First-principles data

1. threefold-coordinated Si atom with one dangling bond and three Si neighbours, near the interface between HfO2 and Si(001), 0.7 Å into the Si from interface 2, the lower (001) face of Si against HfO2, total charge 0, reaction: Si• + H2S → Si-SH + H: r2SCAN+rVV10 (remark: one path at one site in one model; a route with other bond changes is lower; the released atom ends up bonded, not free; not checked against measurements) back-reaction barrier, Eb,rev 0.97 eV
2. substitutional Ru on Rh sites at the RhAl(110)/O-terminated α-quartz SiO2(0001) coincidence interface, most open Rh site substituted (one solute per 1.25 nm²), 10:6 commensurate cells, misorientation 0°, SiO2 strains 0.9% and -1.1%: r²SCAN (remark: not checked against measurements; an idealized interface, with no sites tried inside the SiO2; the partner has distorted) ΔE_seg from a substitutional site in bulk RhAl (negative = attractive) 0.29 eV
3. GaAl7N8 (gallium aluminum nitride) (#8), Gd substituting for Ga, chemically ordered alloy: HSE most positive stable charge 1 e, minimum stable charge state 0.00 e
4. bare anatase TiO2(101), surface O atom (bonded to 2 Ti, and to Ga of the adsorbate; level with the adsorbate-free surface's top heavy atom) beside intact adsorbed GaMe3, coverage 0.86 per nm²: r2SCAN+rVV10 length of the shortest oxygen–titanium bond 1.86 Å, d_max(O–Ti) 1.90 Å, length of the O-Ga bond to the adsorbed species 2.14 Å
5. amorphous In-Ga oxide (In:Ga = 3:1), O atom (bonded to 2 In and 1 Ga at 1.89 to 2.19 Å), defect-free, quenched sample 8: r²SCAN (remark: such values missed their lab check; a learned potential made the glass) C_Q(¹⁷O) 3.29 MHz, EFG tensor asymmetry 0.72
6. InGaZnO4 (amorphous, low density, 4.75 g/cm³), O atom (neighbours Ga at 1.84 Å (which has 3 O), Ga at 1.88 Å (4 O), Zn at 2.17 Å (5 O); 2.23 Å from the defect) at an O vacancy with one H 3.6 Å away (charge 0; as H on metal; the missing O was bonded to 1 In, 2 Ga and 1 Zn; the metals nearest to the vacant site are Ga at 1.8 Å, Zn at 2.7 Å, Ga at 3.0 Å, Ga at 3.4 Å and Ga at 3.7 Å): LAK on r2SCAN geometries (remark: not checked against measurements; a learned potential made the glass; this form is never the stable one in HSE06) ¹⁷O isotropic hyperfine coupling constant -97.0 MHz, principal value of A(¹⁷O) with the smallest magnitude -79.0 MHz, ¹⁷O hyperfine tensor eigenvalue of second-largest magnitude -80.0 MHz, largest-magnitude ¹⁷O A-tensor principal component -131 MHz
7. rock salt AlN with P on 2.08% of the anion sites, stress-free, Al48PN47 cell: HSE06 on r2SCAN+rVV10 geometries (remark: the same calculation in r2SCAN+rVV10 missed its lab check) energy referenced to the wurtzite polymorph 340.4 meV per formula unit
8. wurtzite beryllium oxide (#186), Ba substituting for Be: HSE (remark: this charge state isn't settled) nearest-neighbour Ba–O distance, charge state +2 2.18 Å, off-centre displacement of the Ba atom at charge +2 0.11 Å, nearest-neighbour Ba–O distance, charge state +1 2.16 Å, off-centre displacement of the Ba atom at charge +1 0.16 Å, nearest-neighbour Ba–O distance, charge state 0 2.24 Å, off-centre displacement of the Ba atom at charge 0 0.13 Å
9. reaction of H3PO4 with Si(OH)2F–OSiH3 (model compound for SiO2) that cleaves the Si–O linkage in aqueous solution, associative path, 1 extra explicit water, 1 M etchant: ωB97M-V/SMD//B3LYP-D4 (remark: this method missed its lab check) ΔG‡(25 °C, largest rise from reactants or any earlier minimum) 57.5 kJ/mol, log10 of the per-bond transition state theory rate in s⁻¹ at 25 °C in 1 M etchant 2.7, per-bond log_10(k_TST/L mol⁻¹ s⁻¹) at 25 °C in the dilute limit 2.7
10. bond cleavage in CH3CH2I* to yield C2H5* and I* on Ru(0001) with an acetylacetonate adlayer of 2.5 ligands nm⁻², 1.59 nm² cell, acac: acetylacetonate: rev-vdW-DF2 C-I bond length in the transition state (breaking bond) 2.85 Å, magnitude of the imaginary vibrational wavenumber at the saddle point, slab kept rigid 267 cm^-1, q_ads(TS), net Bader charge -0.09 e, ZPE difference between transition state and initial state -0.07 eV
11. amorphous indium-gallium oxide (2:1 In:Ga), Ga atom (bonded to 4 O; to 5 O without the defect; 2.26 Å from the defect) at interstitial H (charge -1; as a hydroxyl; nearest metals Ga at 2.3 Å, In at 2.4 Å, In at 2.5 Å, In at 2.7 Å and In at 2.8 Å): r²SCAN (remark: not checked against measurements; a learned potential made the glass; it may ionize in a larger cell; metals trap two of the electrons, and in HSE06 such forms are almost never as stable as charge +1; without the cell's charged background, about 0.2 eV higher per unit of positive charge; with the core hole its sign may differ) initial-state gallium 1s core-electron binding energy minus its mean value in the film without defects 0.20 eV, defect-induced initial-state shift in the Ga 1s binding energy of the same atom -0.05 eV
12. gallium antimonide (#216), substitutional Te on the Sb site at the Sb-core 30° Shockley partial, Burgers vector 1/6⟨112⟩, line along ⟨110⟩, glide plane (111), core structure: glide set, with its core atoms paired along the line, one defect per 17.3 Å of line: HSE06 on r2SCAN geometries (remark: not checked against measurements; an electronic state is unsure) equilibrium charge state q at the dislocation core for EF = E_VBM + Eg/2 -1 e, stable q (bulk site, EF − EV = Eg/2) 1 e
13. YCoGe2 (yttrium cobalt germanide) (#63): r²SCAN cell length a 4.1337 Å, unit-cell edge length b 16.4335 Å, c-axis length 4.1242 Å
14. Mo(110) (clean surface), C atom (bonded to 3 H and N; one of 2 alike) of intact adsorbed SiH3(NMe2), adsorption density 0.89 nm⁻²: PBEsol ΔSCF on r2SCAN+rVV10 geometries (remark: not checked against measurements; at best metastable, as a reacted form is lower) core-level C 1s binding-energy shift (relative to C bonded to 3 H and N in gaseous SiH3(NMe2), after adding the adsorbate-free surface's work function) -1.38 eV
15. amorphous multicomponent oxide with In, Ga and Zn cations in a mole ratio of 1:4:1, O atom (bonded to 1 In and 2 Ga; to 3 Ga without the defect; 3.79 Å from the defect) at an O vacancy holding one H (charge -1; as H on metal; the missing O was bonded to 1 In, 1 Ga and 2 Zn; nearest metals Zn at 1.9 Å, Zn at 2.0 Å, Ga at 2.2 Å, In at 2.2 Å and Ga at 3.4 Å): r²SCAN (remark: not checked against measurements; a learned potential made the glass; metals trap two of the electrons, and in HSE06 such forms are almost never as stable as charge +1; includes a lasting rearrangement of the glass; without the cell's charged background, about 0.2 eV higher per unit of positive charge; with the core hole its sign may differ) initial-state oxygen 1s core-electron binding energy minus its mean value in the film without defects -0.30 eV, defect-induced initial-state shift in the O 1s binding energy of the same atom -0.47 eV
16. MFM capacitor at V = 0 (film: Pca21 HfO2 (001), both electrodes: TiN (111) with Ti termination), 8 cation planes thick, rock-salt TiN strained to fit the film, abrupt single-domain model, polarization counted from cubic fluorite, with 1 O removed for each outermost cation at its top interface, at the top electrode: r2SCAN+rVV10 (remark: this method missed its lab check; includes any change in the interface's bonding) effective screening length λ 0.094 Å
17. aqueous [Cr(C2H4NO2)2(H2O)2]⁺, octahedral, quartet, ligand bound by 2 amine N and 2 carboxyl O; ligand, in any protonation state: glycinate: ωB97M-V/SMD//B3LYP-D4 with no outer waters Cr–O(carboxyl) Wiberg bond index 0.47, Wiberg bond index between Cr and the amine N of the ligand 0.37, Wiberg bond index between chromium and the aqua ligand 0.29
18. F⁻ attack on a SiH2(GeH3)-GeH3 cluster representing SiGe with Si–Ge bond rupture in aqueous medium, associative path, 1 extra explicit water, 1 M etchant: LC-ωPBE-D3(BJ)/SMD//B3LYP-D4 (remark: this method missed its lab check; no saddle was found, so a constrained structure stands in for it; with so few waters the separated reactants lie too high, so the etchant seems too reactive) Gibbs free energy of TS2 (Si–Ge bond cleavage) relative to the separated reactants at 25 °C 50.3 kJ/mol, G(TS3, Si-O forming) − G(separated reactants) at 25 °C 58.1 kJ/mol
19. solid Ru(C5Me5)(CO)2Cl, molecular crystal, sp. gr. P-1, Z_prim = 2, one ordered configuration of the disordered crystal: rev-vdW-DF2 (remark: this method missed its lab check on differences between like compounds) zero-point energy difference (gas − solid) -3.6 kJ/mol
20. amorphous SiO2 on β-Ga2O3(001), O atom (bonded to 4 Ga at 1.87 to 2.09 Å; 3.3 Å into the β-Ga2O3 from the interface) in a stack: HSE06 ΔSCF (remark: atoms' shifts narrowly missed their lab check; one small model of the interface) O 1s core-level shift (CLS) referenced to the mean binding energy within the β-phase Ga2O3 0.38 eV
21. the reaction CH3CH2OH* → CH2CH2OH* + H* on Rh(111) precovered with 9.9 F per nm², 1.01 nm² cell: rev-vdW-DF2 C-H bond length in the transition state (breaking bond) 1.69 Å, magnitude of the imaginary vibrational wavenumber at the saddle point, slab kept rigid 507 cm^-1, q_ads(TS), net Bader charge 0.32 e, ZPE difference between transition state and initial state -0.16 eV
22. amorphous gallium-zinc oxide (2:1 Ga:Zn), Ga atom (bonded to 4 O; 3.19 Å from the defect) at an O vacancy holding one H (charge +1; as H on metal; the missing O was bonded to 2 Ga and 1 Zn; nearest metals Ga at 1.9 Å, Zn at 2.0 Å, Ga at 2.5 Å, Ga at 2.5 Å and Zn at 3.5 Å): r²SCAN (remark: such values missed their lab check; a learned potential made the glass; includes a lasting rearrangement of the glass) C_Q (e²qQ/h) of ⁷¹Ga 18.4 MHz, EFG tensor asymmetry 0.29
23. an antiparallel bilayer of GaSe-type InTe sliding from AbbA BaaB to AbbA CbbC stacking, sites lettered from the bottom, anions in capitals: rev-vdW-DF2 (remark: not checked against measurements) lattice parameter fixed to that of the isolated monolayer 4.324 Å
24. intermetallic Ag3Sn (#59), D0ₐ-type (b < c < a), uniaxial tensile stress along [001]: r²SCAN transverse strain perpendicular to the loading direction and to [100] at 13.8% tensile strain -5.1 %, transverse strain perpendicular to the loading direction and to [100] at 15% tensile strain -5.5 %
25. reaction cyclo[C(CH2CH3)CH2CH2CHCH]* → EtCpH* + H* on Al/Ru-terminated RuAl(110), EtCpH: 1-ethylcyclopentadiene: RPBE//rev-vdW-DF2 (remark: not checked against measurements) reaction energy with each species adsorbed separately -0.26 eV
26. 3C-SiC (F-43m), Ga on Si's site, 3C polytype, charge 0, spin 1/2, about C3v symmetry, nucleus: Si with 4 C at 1.87 to 1.89 Å, 4.9 Å from the atom with the most spin, mean of 3 alike: PBEsol on HSE06 geometries (remark: the isotropic part lacks core polarization) isotropic hyperfine constant a(²⁹Si) 1.24 MHz, anisotropic part b of the silicon-29 hyperfine interaction (where A∥ = a + 2b) -1.57 MHz
27. hydroxylated (-111) surface of monoclinic HfO2 with 2.3 terminal and 2.3 bridging OH groups per nm², surface Hf atom (bonded to 6 O, and to O of the adsorbate; 1.6 Å below the adsorbate-free surface's top heavy atom) beside the adsorbed product of the step O-Zr(C5H5)(NMe2)2* + H2O → O-Zr(C5H5)(NMe2)(OH)* + HNMe2 (earlier: ZrCp(NMe2)3 binds at O-H and loses NMe2 as HNMe2), adsorption density 0.76 nm⁻²: HSE06 ΔSCF on r2SCAN+rVV10 geometries (remark: its lab check passed, but had no case like this; its calibration, in a metal, may not carry over; the product may have lower forms; less sure for a transition metal in a compound) Hf 4f7/2 core-level binding energy (CLBE, from the surface's pre-adsorption vacuum level, aligned to one measured peak) 21.48 eV
28. Si monovacancy near the interface between Si2N2O and Si(001), Δz = 3.5 Å into Si from interface 1, site with coordination 4 (all Si): HISS (remark: one site in one model; shallow levels aren't counted; a nearby site is lower; a lower state of another sort isn't counted; a broken-symmetry spin state) thermodynamically stable charge state with the Fermi level at the Si valence band maximum 1 e, thermodynamically stable charge state for EF at the Si CBM -1 e
29. diniobium nitride (#162), Pt substituting for Nb: RPBE on r2SCAN geometries (remark: not checked against measurements) heat of solution of platinum (references: bulk Pt and bulk Nb) 2.26 eV
30. SiO2 on (110)-oriented Si, O atom (bonded to 2 Si at 1.64 Å with an angle of 124°; 2.7 Å from the defect's centre; 3.6 Å into the amorphous SiO2 from the interface) at a Si dangling bond (backed by three O) with added OH (charge 0; 4.5 Å into the amorphous SiO2 from the interface) in a stack: HSE (remark: one small model of the interface) net charge on O from ground-state IAO population analysis -0.91 e
31. the reactant complex of the gas-phase protolysis WO2Cl2 + (CH3)2NNH2 → WO2(CH3N(CH3)NH)Cl + HCl, singlet: PBE0-D3(BJ)//ωB97X-D3(BJ) (remark: not checked against measurements) H − H(separated reactants) at 298 K -96.7 kJ/mol
32. dissociation of adsorbed Si3H8 into adsorbed SiH3SiH2SiH2 and H on the Br-covered, Si-terminated NbSi2(10-12) surface (6.5 Br nm⁻²), cell cross-section 1.53 nm^2: harmonic transition-state theory on rev-vdW-DF2 (remark: this method missed its lab check on clean surfaces' barriers; the surface itself rearranges; the layer rearranges into a higher form than its reference, and a lower one may exist; the barrier may be far too high, as the top wasn't joined to the reactant; getting through the layer probably has a higher barrier; no saddle, as the path falls straight to the products) log10(sr) at 300 °C, with sr the reactive sticking coefficient without blocking by the layer -4.7